Computed values

- Mn$_2$IrCo$_2$PtAl$_2$ in #115, substitutional nickel on the cobalt site (NiCo) (site 1 of 2), substitution level 1/8: PBEsol electronic density of states near the Fermi level (within about 0.4 eV) 0.429 states/eV per atom, spin polarization near the Fermi level 49.83 %, total spin magnetic moment of the cell 36.53 μB, maximum atom-resolved spin moment 3.259 μB
- SiC in #8: TM electronic density of states near the Fermi level (within about 0.4 eV) 0.077 states/eV per atom
- Ni$_{12}$CrGe$_5$ in #12, short dopant–dopant distance: r²SCAN minimum Cr–Cr separation 3.456 Å
- ScPd5Zn4 in P4/mmm, (101) surface, 9.3 Å film: HISS WF 4.1 eV
- RhNi(1 0 0) surface in #141, thickness t = 5.4 Å: mBEEF (remark: doubtful: it includes the strain energy of another functional's geometry) γ$_{surf}$ 2.2 J/m²
- SrRuO3 in C2221, neutral Sr vacancy (10-fold site), 40-atom cell: HSEsol electronic density of states near the Fermi level (within about 0.4 eV) 0.348 states/eV per atom
- InAl3PAs3 in P3m1, (11-20) surface, 8.1 Å film: CHGNet 0.3.0+D3(BJ) (machine-learned potential) γ$_{surf}$ 0.6 J/m²
- Cd3O2Cl2 in P21/c, (010) surface, 10.1 Å film: LDA E$_{vac}$ − E$_{CBM}$ 5.3 eV
- In$_2$Al$_5$P$_4$As$_3$ in #160, neutral missing indium atom (VIn) (site 2 of 2), 42-atom cell, μ$_i$ = μ$_i$(pure element): PBEsol (remark: doubtful) E$_f$ 2.5 eV
- B2 OsSi, neutral missing osmium atom (VOs), 32-atom simulation cell: vdW-DF3-opt2 electronic density of states near the Fermi level (within about 0.4 eV) 0.270 states/eV per atom
- Cu$_2$In(0 0 1) surface in #63, thickness t = 6.4 Å: r2SCAN+D4 WF 4.4 eV
- Cs$_2$K$_4$IBr$_5$ in #65: PBEsol S-wave velocity of the polycrystalline material 1.409 km s⁻¹, Debye characteristic temperature from elastic data 135.0 K